Simulation summary

Ta3MoRu4Au4 (Imm2, no. 44) by vdW-DF-C09 (remark: doubtful: it includes the strain energy of another functional's geometry) => ΔH_mix relative to TaRuAu (I4mm) and MoRuAu (I4mm) 10.86 meV/atom